Calculated properties

* ScZr3 (P-6m2): hybrid DFT (HSE06) DOS near EF (about ±0.2 eV) 0.756 states/eV per atom, mean Fermi speed 3.130 10⁵ m/s, polycrystalline shear modulus in the Voigt-Reuss-Hill approximation 49.53 GPa, polycrystalline Young's modulus (Hill) 124.5 GPa, c11 158.9 GPa, c12 52.58 GPa
* TiC (P-6m2): hybrid DFT (HSE06) DOS near EF (about ±0.2 eV) 0.105 states/eV per atom
* CaGe (Cmcm), on the lattice of CaSn: DFT (LDA) DOS near EF (about ±0.2 eV) 0.444 states/eV per atom, mean Fermi speed 4.693 10⁵ m/s
* NbTa2W3 (Amm2): hybrid DFT (HSE06) DOS near EF (about ±0.2 eV) 0.629 states/eV per atom
* TaN (P-62m): HISS DOS near EF (about ±0.2 eV) 0.061 states/eV per atom
* WPt5Al4 (P4/mmm): DFT (r2SCAN) DOS near EF (about ±0.2 eV) 0.492 states/eV per atom
* W3NbC4 (P-6m2): LDA (VWN) DOS near EF (about ±0.2 eV) 0.318 states/eV per atom
* Ti5Cu3 (Im-3m): DFT (r2SCAN) DOS near EF (about ±0.2 eV) 1.665 states/eV per atom
* Sc2SiAl (Pmma), fixed Sc2GaAl cell: BEEF-vdW DOS near EF (about ±0.2 eV) 0.846 states/eV per atom
* Ru2TaNbN4 (P3m1): DFT (r2SCAN) DOS near EF (about ±0.2 eV) 0.441 states/eV per atom
* HfZrNbTe6 (P3m1), -0.8% biaxial strain in the (0001) plane: HSE03 DOS near EF (about ±0.2 eV) 0.386 states/eV per atom
* Pt2Pb3Se2Te3 (R3m): DFT (LDA) DOS near EF (about ±0.2 eV) 0.417 states/eV per atom
* ScHfPtZn (P4mm): optB88-vdW (remark: doubtful) DOS near EF (about ±0.2 eV) 0.552 states/eV per atom, mean Fermi speed 3.653 10⁵ m/s
* La3Al2 (Immm): LAK DOS near EF (about ±0.2 eV) 0.631 states/eV per atom
* hexagonal Pd2Ge (P-62m): MS0 DOS near EF (about ±0.2 eV) 0.233 states/eV per atom
* CuAuSn (I4/mmm): hybrid DFT (HSE06) DOS near EF (about ±0.2 eV) 0.252 states/eV per atom
* TaNbCuNi (P4mm): hybrid DFT (HSE06) DOS near EF (about ±0.2 eV) 0.370 states/eV per atom, mean Fermi speed 4.444 10⁵ m/s
* RbLiHgF6 (P312): TASK (remark: doubtful: a missing or small moment may come from starting with too little spin, or none) DOS near EF (about ±0.2 eV) 1.157 states/eV per atom
* YCu4Ag (F-43m): optB86b-vdW DOS near EF (about ±0.2 eV) 0.587 states/eV per atom
* Ti3BC3 (P4/mmm), fixed Sc3BC3 cell: hybrid DFT (HSE06) DOS near EF (about ±0.2 eV) 0.215 states/eV per atom
* Sc2RuIn (P4/mmm), under 3 GPa pressure: hybrid DFT (HSE06) DOS near EF (about ±0.2 eV) 0.225 states/eV per atom, mean Fermi speed 7.654 10⁵ m/s
* D022 NbNi3, uniaxial strain ε = -1% along [001]: DFT (r2SCAN) DOS near EF (about ±0.2 eV) 0.399 states/eV per atom, mean Fermi speed 4.207 10⁵ m/s, E_strained − E_unstrained 0.823 meV per atom, axial stress under uniaxial loading (tensile positive) -2.128 GPa
* Ta5Rh (P4/mmm): HSE12 DOS near EF (about ±0.2 eV) 0.569 states/eV per atom, polycrystalline shear modulus in the Voigt-Reuss-Hill approximation 72.65 GPa, polycrystalline Young's modulus (Hill) 197.0 GPa, c11 294.1 GPa, c12 221.5 GPa, c13 176.3 GPa
* AgMgBi (F-43m), under 3 GPa pressure: HSE03 DOS near EF (about ±0.2 eV) 0.171 states/eV per atom, mean Fermi speed 8.674 10⁵ m/s
* Ga2SnPbSe2 (R3m): DFT (LDA) DOS near EF (about ±0.2 eV) 0.290 states/eV per atom
* HfZrS3Te (P3m1): optB88-vdW DOS near EF (about ±0.2 eV) 0.214 states/eV per atom, polycrystalline shear modulus in the Voigt-Reuss-Hill approximation 23.64 GPa, polycrystalline Young's modulus (Hill) 58.58 GPa, c11 118.6 GPa, c12 26.06 GPa, c13 12.22 GPa
* Pd2In3 (P-3m1), +2% [11-20] uniaxial strain, lateral dimensions fixed: TASK DOS near EF (about ±0.2 eV) 0.269 states/eV per atom
* NiPd (R-3m): hybrid DFT (HSE06) DOS near EF (about ±0.2 eV) 0.488 states/eV per atom, near-EF spin polarization -54.91 %, max. atomic spin moment ms 1.249 Bohr magnetons
* Al3BN2P2 (P3m1): AM05 DOS near EF (about ±0.2 eV) 0.073 states/eV per atom
* SnGe4C (I-4m2), under 3 GPa pressure: hybrid DFT (HSE06) DOS near EF (about ±0.2 eV) 0.073 states/eV per atom
* YAg3P (P4mm), fixed YPt3P cell: rSCAN DOS near EF (about ±0.2 eV) 0.339 states/eV per atom
* La2Ge2Se (R-3m): hybrid DFT (HSE06) DOS near EF (about ±0.2 eV) 0.258 states/eV per atom